Computed values

a (110)-oriented magnesium tetraborate surface [Cmcm, #63] (terminated by BO over 3 O, from the bulk band edges) was studied in DFT (r2SCAN), where its conduction band minimum below the vacuum level equals -0.69 eV.
Within r²SCAN+rVV10, a (130)-oriented hafnium trisulfide surface [Cmcm, #63] (terminated by S over S (out of HfS), Hf (out of HfS), S and S, from the bulk band edges) is found to have a conduction band minimum below the vacuum level of 4.60 eV.